Computed values

breaking of the Si-O bond of Si(OH)₂-O by HF under aqueous conditions in strained SiO₂ modeled as the cyclic cluster Si(OH)₂O(SiH₂O)₂, associative pathway, 3 additional explicit waters, etchant concentration 1 mol/L / PBE0-D3(BJ)/SMD//B3LYP-D4 (remark: this method missed its lab check) / complexation free energy at 25 °C (reactant complex minus separated reactants) 14.7 kJ/mol / G(TS1) − ΣG(isolated reactants) at 25 °C (Si–F bond formation and 2 H transfers) 52.9 kJ/mol / ΔG of the adduct intermediate with respect to the separate reactants at 25 °C 46.2 kJ/mol / free energy of the product complex with respect to the isolated reactants at 25 °C -3.9 kJ/mol
hydrolytic Si–O scission by H₃O⁺(aq) in SiF₃-OPO(OH)₂ (PSG cluster model), associative pathway, 3 additional explicit waters, etchant concentration 1 mol/L / LC-ωPBE-D3(BJ)/SMD//B3LYP-D4 (remark: this method missed its lab check; probably too high, as the hydronium must stay beside the bond) / complexation free energy at 25 °C (reactant complex minus separated reactants) 12.8 kJ/mol / Gibbs free energy of the first transition state (Si-O bond formation) relative to the separated reactants at 25 °C 29.0 kJ/mol / Gibbs free energy of the first intermediate (adduct) relative to the separated reactants at 25 °C 11.3 kJ/mol / second-intermediate free energy referenced to the free reactants (adduct, 25 °C) -4.8 kJ/mol / ΔG(TS3, Si–O cleavage + H transfer) vs. separated reactants at 25 °C 27.6 kJ/mol / free energy of the product complex with respect to the isolated reactants at 25 °C 9.7 kJ/mol
aqueous cleavage of the Si-O bond of Si(OH)2-O in the ring Si(OH)2O(SiH2O)4 (a cluster model of SiO2) by HF, associative pathway, 3 additional explicit waters, etchant concentration 1 mol/L / r²SCAN-D4/SMD//B3LYP-D4 (remark: this method missed its lab check) / complexation free energy at 25 °C (reactant complex minus separated reactants) 9.2 kJ/mol / G(TS1) − G(separated reactants) for Si–F bond formation with H transfer at 25 °C 42.4 kJ/mol / ΔG of the adduct intermediate with respect to the separate reactants at 25 °C 28.7 kJ/mol / free energy of the second transition state (Si–O bond breaking and hydrogen transfer) with respect to the isolated reactants at 25 °C 33.8 kJ/mol / free energy of the product complex with respect to the isolated reactants at 25 °C 4.8 kJ/mol
F⁻ attack on a GeF₃-SnH₃ cluster representing GeSn with Ge–Sn bond rupture in aqueous medium, associative pathway, 3 additional explicit waters, etchant concentration 1 mol/L / r²SCAN-D4/SMD//B3LYP-D4 (remark: this method missed its lab check) / complexation free energy at 25 °C (reactant complex minus separated reactants) 35.6 kJ/mol / Gibbs free energy of the first intermediate (adduct) relative to the separated reactants at 25 °C -6.7 kJ/mol / ΔG‡(TS2) with respect to the separated reactants for Ge–O bond formation at 25 °C 6.4 kJ/mol / second-intermediate free energy referenced to the free reactants (adduct, 25 °C) 0.3 kJ/mol / ΔG(TS3, Ge–Sn cleavage) vs. separated reactants at 25 °C 86.0 kJ/mol / ΔG(isolated reactants → IM3) at 25 °C (bond broken and new group on the center in IM3) 74.7 kJ/mol